Computed values

MgZnSi2N4 (Pc, no. 7), neutral missing N atom (v_{N}) (site 4 of 4), 32-atom cell, from the pure elements by SevenNet-l3i5 (machine-learned potential) → energy of formation 5.3 eV
TaTi3Si4 (Pmmm, no. 47), neutral Ti on the Si site (Ti_{Si}) (site 2 of 2), 32-atom cell, from the pure elements by r²SCAN → energy of formation 0.4 eV